DFT results

* interstitial O near the interface of SiO2 on the polar faces of 4H-SiC, 0.6 Å into the amorphous SiO2 from interface 2, the C face, (000-1), of 4H-SiC against SiO2, bonded to 1 C + 2 Si at charge +2, bonded to 2 Si at charge -2: DFT-HSE06 (remark: one site in one model; one charge is only metastable; this method missed its lab check) transition level above valence band of 4H-SiC (+1/0) -0.93 eV, transition level below conduction band of 4H-SiC (+1/0) 4.07 eV, transition level above valence band of amorphous SiO2 (+1/0) 1.39 eV, transition level below conduction band of amorphous SiO2 (+1/0) 6.08 eV